MgZnO2 in P-4m2, -1% uniaxial strain along [001] by r²SCAN → energy difference ΔE with respect to the unstrained lattice 0.116 meV/atom, uniaxial stress (tension positive) -0.654 GPa
chalcopyrite AgGaS2 in I-42d, -1.5% uniaxial strain along [001] by N12 → energy difference ΔE with respect to the unstrained lattice 0.617 meV/atom, uniaxial stress (tension positive) -0.540 GPa
digallium pentatelluride in I4/m, [001], [110] shear strain component = +2.4% by LDA → energy difference ΔE with respect to the unstrained lattice 1.005 meV/atom, shear stress 0.450 GPa
ordered BeSe$_{0.5}$Te$_{0.5}$ in I$\bar{4}$2d, +2.25% (100) biaxial strain, out-of-plane dimension fixed by GFN1-xTB (tight binding) → energy difference ΔE with respect to the unstrained lattice 11.54 meV/atom, mean in-plane stress σ$_{∥}$ (positive = tensile) 4.066 GPa